P-3m1 Rb2PtC2(10-10) on P42/nmc ZrO2(100) by r2SCAN+rVV10 with HSE06 band edges => VBO (Rb2PtC2 relative to ZrO2) 3.17 eV, CBO (Rb2PtC2 relative to ZrO2) -1.03 eV
P-3m1 TiS2(0001) on I-42d CuInSe2(101) by r2SCAN+rVV10 with HSE06 band edges => VBO (TiS2 relative to CuInSe2) 0.406 eV, CBO (TiS2 relative to CuInSe2) 0.279 eV
orthorhombic RuP2(010)/rhombohedral Ga2O3(0001) heterostructure by r2SCAN+rVV10 with HSE06 band edges => VBO (RuP2 relative to Ga2O3) 1.01 eV, CBO (RuP2 relative to Ga2O3) -2.58 eV
Fm-3m Xe(111) on R3m Sb2TeSe2(0001) by r2SCAN+rVV10 with HSE06 band edges => VBO (Xe relative to Sb2TeSe2) -3.04 eV, CBO (Xe relative to Sb2TeSe2) 3.42 eV
orthorhombic Rb2S3(010)/monoclinic AlGa3N4(010) [wurtzite (11-20)] heterostructure by r2SCAN+rVV10 with HSE06 band edges => VBO (Rb2S3 relative to AlGa3N4) 1.20 eV, CBO (Rb2S3 relative to AlGa3N4) -0.137 eV
cubic CoAl2O4(110)/tetragonal SnO2(100) heterostructure by r2SCAN+rVV10 with HSE06 band edges => VBO (CoAl2O4 relative to SnO2) 1.78 eV, CBO (CoAl2O4 relative to SnO2) 4.02 eV
cubic TiPtGe(110)/cubic IrP3(110) heterostructure by r2SCAN+rVV10 with HSE06 band edges => VBO (TiPtGe relative to IrP3) -0.668 eV, CBO (TiPtGe relative to IrP3) 0.141 eV
trigonal AgScSe2(0001)/orthorhombic Ag3PSe4(010) heterostructure by r2SCAN+rVV10 with HSE06 band edges => VBO (AgScSe2 relative to Ag3PSe4) 0.343 eV, CBO (AgScSe2 relative to Ag3PSe4) 0.366 eV
orthorhombic SrCaGe(100)/cubic SrTe(100) heterostructure by r2SCAN+rVV10 with HSE06 band edges => VBO (SrCaGe relative to SrTe) 1.78 eV, CBO (SrCaGe relative to SrTe) 0.443 eV
cubic CdTe(110)/rhombohedral AlF3(01-12) heterostructure by r2SCAN+rVV10 with HSE06 band edges => VBO (CdTe relative to AlF3) 6.89 eV, CBO (CdTe relative to AlF3) -2.56 eV
trigonal SrZn2As2(0001)/orthorhombic ZrO2(100) heterostructure by r2SCAN+rVV10 with HSE06 band edges => VBO (SrZn2As2 relative to ZrO2) 4.34 eV, CBO (SrZn2As2 relative to ZrO2) -0.0768 eV
orthorhombic BaI2(100)/orthorhombic Ta3N5(110) heterostructure by r2SCAN+rVV10 with HSE06 band edges => VBO (BaI2 relative to Ta3N5) -0.580 eV, CBO (BaI2 relative to Ta3N5) 1.08 eV
cubic ThO2(110)/cubic AlP(110) heterostructure by r2SCAN+rVV10 with HSE06 band edges => VBO (ThO2 relative to AlP) -3.05 eV, CBO (ThO2 relative to AlP) 0.715 eV
trigonal BaMg2Sb2(0001)/cubic GaAs(110) heterostructure, lattice match 4 by r2SCAN+rVV10 with HSE06 band edges => VBO (BaMg2Sb2 relative to GaAs) 0.111 eV, CBO (BaMg2Sb2 relative to GaAs) -0.0290 eV
orthorhombic BiF3(010)/cubic Na3OCl(100) heterostructure by r2SCAN+rVV10 with HSE06 band edges => VBO (BiF3 relative to Na3OCl) -2.70 eV
orthorhombic Li3PO4(101)/tetragonal CuAlTe2(001) heterostructure by r2SCAN+rVV10 with HSE06 band edges => VBO (Li3PO4 relative to CuAlTe2) -2.85 eV, CBO (Li3PO4 relative to CuAlTe2) 3.00 eV
orthorhombic Cs2S3(110)/rhombohedral Bi2Te3(0001) heterostructure by r2SCAN+rVV10 with HSE06 band edges => VBO (Cs2S3 relative to Bi2Te3) 0.570 eV, CBO (Cs2S3 relative to Bi2Te3) 2.72 eV
rhombohedral RbHoS2(0001)/orthorhombic InPO4(010) heterostructure by r2SCAN+rVV10 with HSE06 band edges (remark: 4f levels left out) => VBO (RbHoS2 relative to InPO4) 3.91 eV, CBO (RbHoS2 relative to InPO4) 2.54 eV
Pnma InSbS3(001) on P21/m In6S7(001) by r2SCAN+rVV10 with HSE06 band edges => VBO (InSbS3 relative to In6S7) -1.77 eV, CBO (InSbS3 relative to In6S7) -0.319 eV
R-3 MgPSe3(0001) on P-3m1 SrMg2N2(0001) by r2SCAN+rVV10 with HSE06 band edges => VBO (MgPSe3 relative to SrMg2N2) -2.19 eV, CBO (MgPSe3 relative to SrMg2N2) -2.14 eV
tetragonal SrO2(001)/hexagonal ZnO(10-10) heterostructure by r2SCAN+rVV10 with HSE06 band edges => VBO (SrO2 relative to ZnO) 0.212 eV, CBO (SrO2 relative to ZnO) 2.39 eV
R-3m NaHF2(01-12) on F-43m InP(110) by r2SCAN+rVV10 with HSE06 band edges => VBO (NaHF2 relative to InP) -5.67 eV, CBO (NaHF2 relative to InP) 2.36 eV
P-4m2 InGaP2(100) [zincblende (110)] on P63/mmc MoSe2(0001), fit 2 by r2SCAN+rVV10 with HSE06 band edges => VBO (InGaP2 relative to MoSe2) 0.0343 eV, CBO (InGaP2 relative to MoSe2) 0.413 eV
P63mc GaN(11-20) on R-3 MgTiO3(01-12) by r2SCAN+rVV10 with HSE06 band edges => VBO (GaN relative to MgTiO3) 1.78 eV, CBO (GaN relative to MgTiO3) -0.287 eV